## Ta4Nb2Mo (space group Cmmm)
DFT-r2SCAN results
mean interatomic distance between molybdenum and its 4 nearest neighbouring atoms: 2.581 Å